HSE06 run on ScAl2 [Cmmm] finished: electronic density of states near the Fermi level (within about 0.4 eV) = 0.314 states/eV per atom
HSE06 run on gold cobalt sulfide AuCoS2 [P63/mmc, #194], (11-20) surface plane, d_slab = 8.3 Å finished: computed minimum vertical band gap = 1.288 eV
r²SCAN+SOC run on Cu2GeHgSe2Te2 [C2, #5], Tl dopant on a Hg site (TlHg), 1 out of 4 (remark: doubtful: it includes the strain energy of another functional's geometry) finished: substitution energy E_sub = 0.4 eV
r²SCAN+SOC run on PtSbAs [P21/c] (remark: doubtful: it includes the strain energy of another functional's geometry) finished: formation energy per atom = -0.5 eV per atom
MACE-MPA-0 (machine-learned potential) run on ζ-N3Ti4(11-20) surface, d_slab = 4.5 Å finished: surface formation energy = 2.4 J m-2
BEEF-vdW run on iron zinc indium germanide Fe12ZnInGe2 [I4/mmm, #139] finished: electronic density of states near the Fermi level (within about 0.4 eV) = 0.589 states/eV per atom, spin polarization near the Fermi level = -46.42 %, max. atomic spin moment ms = 2.468 μ_B
r2SCAN run on calcium molybdenum oxide CaMo2O4 [Imma, #74] finished: max. atomic spin moment ms = 1.677 μ_B
rMS-RPBEl run on 2H-tantalum diselenide [P63/mmc, #194], Au dopant on a Ta site (AuTa), 1 out of 8 (remark: doubtful: it includes the strain energy of another functional's geometry) finished: substitution energy E_sub = 2.8 eV
MACE-MPA-0 (machine-learned potential) run on Ni3Al2 [Fdd2], (100) surface, 6.3 Å film (remark: doubtful: the cells may differ in a second way, such as a distortion that only some of them made, so their differences needn't come from the stated change) finished: surface formation energy = 1.9 J m-2
r²SCAN+D3(BJ) run on Ba2ZnSi2O7 [C2/c], H substituting for O (site 4 of 4), 1 in 14 finished: substitution energy E_sub = 6.3 eV
HSE06 run on barium gold phosphide Ba2AuP [R-3m, #166], neutral Ba self-interstitial (Ba(i)), supercell of 28 atoms finished: computed widest band gap in the vicinity of the Fermi level = 0.726 eV, computed ε(lowest unoccupied) − ε(highest occupied) = 0.184 eV
PET-OMat-S (machine-learned potential) run on D019 Fe3Ge [P63/mmc], (10-11) surface, 15.1 Å film finished: surface formation energy = 1.9 J m-2